First-principles data

DFT-r2SCAN run on intermetallic GdMgSn (No. 139) finished: volumetric mass density = 6.38 g/cm3, decomposition energy (negative if stable) = -57 meV atom⁻¹, atomization energy per atom = 3.65 eV/atom, DOS at E_F = 0.33 per eV per atom
DFT-r2SCAN run on Zr2Rh6B (Fm-3m) finished: volumetric mass density = 10.46 g/cm3, decomposition energy (negative if stable) = -110 meV atom⁻¹, atomization energy per atom = 6.46 eV/atom, DOS at E_F = 0.66 per eV per atom
DFT-r2SCAN run on BaSO4 (I41/amd) finished: volumetric mass density = 4.48 g/cm3, decomposition energy (negative if stable) = 38 meV atom⁻¹, atomization energy per atom = 5.14 eV/atom [experiment: BaSO4 (Pnma): cohesive energy = 2929 kJ/mol (298 K, enthalpy of atomisation at 298.15 K); BaSO4 (barite, Pnma): density = 4490 kg/m³]
r²SCAN+U run on Ba2MnTeO6 (No. 225) finished: volumetric mass density = 6.59 g/cm3, decomposition energy (negative if stable) = -52 meV atom⁻¹
r²SCAN+rVV10 run on MnSb2F12 (No. 2) finished: volumetric mass density = 4.39 g/cm3, decomposition energy (negative if stable) = -28 meV atom⁻¹, atomization energy per atom = 3.88 eV/atom
DFT-r2SCAN run on NH6PO4 (monoammonium phosphate) (No. 122) finished: volumetric mass density = 1.84 g/cm3, decomposition energy (negative if stable) = 6 meV atom⁻¹, atomization energy per atom = 4.06 eV/atom [experiment: density = 1.8 g/cm³ (tetragonal, single crystal, 293 K)]
DFT-PBEsol run on FeAl3Si2 (iron aluminum silicide) (No. 60) finished: volumetric mass density = 3.77 g/cm3, decomposition energy (negative if stable) = -21 meV atom⁻¹, DOS at E_F = 0.30 per eV per atom
DFT-r2SCAN run on Zn3MnS4 (P-4m2) finished: volumetric mass density = 3.94 g/cm3, decomposition energy (negative if stable) = 6 meV atom⁻¹, atomization energy per atom = 3.44 eV/atom
r²SCAN+rVV10 run on Ca6HfSe8 (calcium hafnium selenide) (No. 225) finished: volumetric mass density = 4.34 g/cm3, decomposition energy (negative if stable) = 12 meV atom⁻¹, atomization energy per atom = 4.94 eV/atom
DFT-r2SCAN run on T2-MgAl2C2 finished: volumetric mass density = 2.98 g/cm3, decomposition energy (negative if stable) = -35 meV atom⁻¹, atomization energy per atom = 5.01 eV/atom
DFT-r2SCAN run on SmPt2Si2 (P4/nmm) finished: volumetric mass density = 11.33 g/cm3, decomposition energy (negative if stable) = -85 meV atom⁻¹, DOS at E_F = 0.45 per eV per atom
DFT-r2SCAN run on YPt3Ge (yttrium platinum germanide) (No. 99) finished: volumetric mass density = 13.30 g/cm3, decomposition energy (negative if stable) = -1 meV atom⁻¹, atomization energy per atom = 5.99 eV/atom, DOS at E_F = 0.40 per eV per atom